Calculations on orthorhombic HfAl2 (space group Cmmm) with HSE06 yield a lowest Γ-point phonon frequency excluding acoustic modes (imaginary reported as negative) of 131.7 cm^-1. With LDA, we obtain for trigonal In3NAs2 (space group P3m1) ((10-10) plane strained biaxially by -1%) a computed band gap Eg of 0.00 eV. Calculations on trigonal ZrCo2P2 (space group P-3m1) (at a pressure of 3 GPa) with mBEEF yield a mean density of states in a window of roughly ±0.2 eV centred on EF of 0.785 states/eV per atom. Calculations on cubic TiRh2In (space group Fm-3m) with TM yield a cell volume per atom of 15.5 Å3/atom. With r2SCAN, we obtain for cubic TaMoZn4 (space group F-43m) a mean density of states in a window of roughly ±0.2 eV centred on EF of 0.377 states/eV per atom, an unscreened plasma energy averaged over polarisation directions of 3.501 eV and a direction-averaged resistivity scaling figure of merit (ρ0λ) of 17.58 10⁻¹⁶ Ω m². Calculations on orthorhombic K2AuBr2Cl2 (space group Cmmm) ((001) plane strained biaxially by -1%) with HSE06 yield a lowest Γ-point phonon frequency excluding acoustic modes (imaginary reported as negative) of 43.77 cm^-1. With PBEsol+SOC, we obtain for monoclinic YVOSe2 (space group C2/m) a mean density of states in a window of roughly ±0.2 eV centred on EF of 0.759 states/eV per atom, a maximum local spin moment of 1.886 μ_B and a maximum absolute site-resolved orbital moment m_orb of 0.051 μ_B. With r2SCAN, we obtain for In3GaN2As2 (space group Cm) (+1% biaxial strain in the (010) plane) a longest N bond length in the first coordination shell of 2.264 Å and a strain perpendicular to the (010) plane of -0.697 %. Calculations on rhombohedral CaCu2Si (space group R-3m) with PET-MAD-S 1.6 (machine-learned potential) (remark: without LO-TO splitting) yield a maximum zone-center phonon frequency (no LO-TO splitting) of 358 cm^-1. Calculations on ScCo4Zn (space group F-43m) (+4.5% uniaxial strain along [111], other dimensions held) with r2SCAN+rVV10 yield a magnetic moment per atom of 0.99 Bohr magnetons per atom. With SCAN, we obtain for hexagonal Sc3CoAl3Si2 (space group P-62m) a mean density of states in a window of roughly ±0.4 eV centred on EF of 0.320 states/eV per atom. With LDA, we obtain for tetragonal TaIrRhZn (space group I-4m2) (under uniaxial strain of +1.5% in the [001] direction, other dimensions fixed) a mean density of states in a window of roughly ±0.2 eV centred on EF of 0.317 states/eV per atom, a mean Fermi velocity ⟨vF⟩ of 6.968 10⁵ m/s, a strain energy of 3.670 meV atom⁻¹ and an axial stress under uniaxial loading (tensile positive) of 5.439 GPa. Calculations on trigonal SnGe5Se5Te (space group P3m1) with PBEsol yield a Hill shear modulus of 27.90 GPa, a Young's modulus E in the Hill approximation of 69.92 GPa, an elastic constant C11 of 110.1 GPa, an elastic constant C12 of 23.42 GPa and an elastic constant C13 of 30.37 GPa. Calculations on orthorhombic Pd5Zn (space group Cmmm) with LDA (remark: doubtful: it includes the strain energy of another functional's geometry) yield an E_form of -0.22 eV atom⁻¹. Calculations on monoclinic Pb5GeSe6 (space group C2/m) with LDA (remark: doubtful: the gap is so narrow that the bands may be inverted) yield a reciprocal of the direction-averaged inverse hole effective mass of 0.108 m₀. With r2SCAN-L, we obtain for tetragonal B2NP (space group I-42d) (uniaxially strained by +1% along [100]) a computed Eg (direct) of 2.566 eV. Calculations on TaCu5 (space group P4/mmm) with HSE06 yield a mean density of states in a window of roughly ±0.2 eV centred on EF of 0.444 states/eV per atom. Calculations on tetragonal BeCdGe2Bi4 (space group I-4) with HSE06 yield an E_form of 0.19 eV atom⁻¹. Calculations on tetragonal TiCo2Al2 (space group I4/mmm) (at a pressure of 4 GPa) with EAM (force field) yield a cell volume per atom of 14.0 Å3/atom. Calculations on MgB2SiN4 (space group I-42m) with r2SCAN (remark: doubtful) yield a reciprocal of the direction-averaged inverse hole effective mass of 1.734 m₀. With HSE06, we obtain for monoclinic ordered Mg0.25Cd0.5Zn0.25Se (space group Pm) (at a pressure of 0.5 GPa) a computed Eg (direct) of 2.111 eV. With DSH, we obtain for trigonal ordered Cd0.25Zn0.75S0.25Se0.75 (space group P3m1) a computed band gap Eg of 2.38 eV. With PET-OMAD-S (machine-learned potential), we obtain for tetragonal ordered In0.5Al0.5Ge (space group P4/mmm) (remark: doubtful: it relaxed to a cell whose proportions differ from the given one's by over 8%; without LO-TO splitting) a maximum zone-center phonon frequency (no LO-TO splitting) of 220 cm^-1. With WC, we obtain for trigonal ordered Sn0.25Ge0.625Si0.125 (space group P3m1) (remark: doubtful: it includes the strain energy of another functional's geometry) an E_form of 0.07 eV atom⁻¹. With HISS, we obtain for monoclinic LiLu2RuO6 (space group P2_1/c) (uniaxially strained by -2.4% along [010]) a maximum local spin moment of 1.929 μ_B, a strain energy of 3.593 meV atom⁻¹ and an axial stress under uniaxial loading (tensile positive) of -4.424 GPa. With PET-OMat-S (machine-learned potential), we obtain for monoclinic Sc4S3O3 (space group C2) a Hill shear modulus of 45.01 GPa, a Young's modulus E in the Hill approximation of 115.9 GPa, a Poisson's ratio (Hill) of 0.288, a polycrystalline longitudinal elastic wave velocity vl of 6.992 km s⁻¹, an isotropic aggregate VS of 3.818 km s⁻¹ and an elastic Debye temperature θD of 489.0 K. With BEEF-vdW, we obtain for cubic IrAg7 (space group Fm-3m) a cell volume per atom of 17.8 Å3/atom. With r2SCAN, we obtain for Cd3Zn3S5Te (space group P3m1) (remark: doubtful: the gap is so narrow that the bands may be crossed or inverted) a computed band gap Eg of 0.07 eV. Calculations on triclinic CsGaTe2 (space group P-1) with vdW-DF3-opt2 yield an E_form of -0.73 eV atom⁻¹. With MS1, we obtain for orthorhombic HfNb2 (space group Cmmm) a computed band gap Eg of 0.00 eV. Calculations on tetragonal LaZr2Zn (space group P4/mmm) with PBEsol yield a computed band gap Eg of 0.00 eV. Calculations on LaCu (space group R-3m) with HSE06 (remark: doubtful) yield a mean Fermi velocity ⟨vF⟩ of 2.887 10⁵ m/s.